bare Si(100), with buckled dimers (p(2×2)) versus amorphous Si3N4 with 4.3 NH2 and 4.3 NH per nm², initial uptake of SnCl4 with no inhibitor, precursor at 10 Pa
functional: transition-state theory on HSE06-D3(BJ)//r2SCAN+rVV10 (no better than guessing on published processes)
remark: r2SCAN+rVV10 missed its lab check on sticking probabilities; first steps on ideal surfaces, not a film's selectivity; one patch of a glass that a learned potential made; the slab has a lower form; this approach missed its lab check on selectivity; uptake on bare Si may be too high
log10 of the uptake rate on bare Si over that on Si3N4 (250 °C): 0.0
log10 of the uptake rate on bare Si over that on Si3N4 (400 °C): 0.0
log10 of the uptake rate on bare Si over that on Si3N4 (550 °C): 0.1